triclinic Al2Ga2S2SeTe3 [P1, no. 1] / r2SCAN / average volume per atom: 28.1 Å³ per atom
rhombohedral Al4CoIrRh2 [R-3m, no. 166], (11-20)-oriented surface, 6.2 Å slab / r2SCAN+rVV10 (remark: doubtful) / DOS within ~0.2 eV of EF: 0.369 states/eV per atom / spin polarisation near the Fermi level: -9.89 %